Formula  Symmetry  System  Functional  Remark  Result
tetragonal Cu2MnSiSe4  I-42m, tetragonal  -  HSE06  -  net magnetization 0.62 Bohr magnetons per atom
monoclinic LaY2Co4Sn2  C2/m, monoclinic  -  SevenNet-l3i5 (machine-learned potential)  -  wavenumber of the lowest-lying optical phonon at the Brillouin zone centre (negative if imaginary) 72.22 cm^-1
rhombohedral ZnSc4As4S  R3m, rhombohedral  -1.5% uniaxial strain along [11-20]  PBEsol  doubtful  effective mass of electrons 2.83 m_e
monoclinic GaBr2  C2/m, monoclinic  at 3 GPa  DD-PBE0  -  strong-absorption onset (α = 10 μm⁻¹) 4.256 eV; reflectivity at 589 nm 13.23 %; optical constant n at 589 nm 2.143; imaginary refractive index (589 nm) 0.000; optical constant n at 193 nm 2.350; imaginary refractive index (193 nm) 0.953
tetragonal Na2MnSnTe4  P-4, tetragonal  -  PBEsol  -  effective mass of electrons 0.64 m_e
cubic TiMnFePt  F-43m, cubic  +0.75% biaxial strain in the (001) plane  r2SCAN  doubtful  average of the two in-plane principal stresses (tension taken as positive) 1.138 GPa
RhGa2  Fm-3m  -  PBEsol  -  average volume per atom 16.5 A^3/atom
Hf2Ni4ZnGa  P-3m1  -  r2SCAN  -  enthalpy of formation -0.53 eV per atom